First-principles data

| Crystal | System | Method | Remark | Result |
|---|---|---|---|---|
| hydroxyl-covered m-HfO₂(-111) with terminal OH at 2.3/nm², bridging OH at 2.3/nm² and H₂O at 2.3/nm² | surface O atom (bonded to 3 Hf, and to Ti of the adsorbate; 1.5 Å below the adsorbate-free surface's top heavy atom) beside the adsorbed product of the step O-H* + Ti(OiPr)4 → O-Ti(OiPr)3* + iPrOH, coverage = 0.76/nm2 | r2SCAN ΔSCF on r2SCAN+rVV10 geometries | its lab check passed, but had no case like this; the product may have lower forms | O 1s BE (vs. E_vac of the adsorbate-free surface, one-point calibration to experiment) 534.73 eV; XPS chemical shift of O 1s from the substrate component -0.01 eV; initial-state component of the O 1s binding energy shift with respect to the substrate line 0.12 eV; final-state (screening) contribution to the O 1s binding energy shift from the substrate line -0.13 eV |
| α-cristobalite SiO₂(101) surface with 4.9 single silanol groups per nm² | O atom (in H5O3Si2; bonded to O and Si; accepting an H bond from O) of the adsorbed product of the step O-SiH2(SiH3)* + O3 → O-SiH(SiH3)(OOOH)* (earlier: Si3H8 binds at O-H and loses SiH3 as SiH4), coverage = 0.61/nm2 | PBEsol ΔSCF on r2SCAN+rVV10 geometries | its lab check passed, but had no case like this; the product may have lower forms; less sure, as electrons probably drifted into a level that the hole pulls down | O 1s BE (vs. E_vac of the adsorbate-free surface, one-point calibration to experiment) 538.46 eV; XPS chemical shift of O 1s from the substrate component 0.52 eV |